Simulation summary

Crystal & Symmetry & Case & Theory & Volume per atom [Å3/atom] \\
\hline
rhombohedral GeGa$_2$Te$_4$ & R3m, no. 160 & under biaxial strain of +0.8% in the (0001) plane & rev-vdW-DF2 & 27 \\